Simulation summary

Calculations on InAsO$_{4}$ in Cmcm, orthorhombic with MACE-MPA-0 (machine-learned potential) yield a lowest optical phonon frequency at Γ (imaginary shown as negative) of 86.98 cm-1.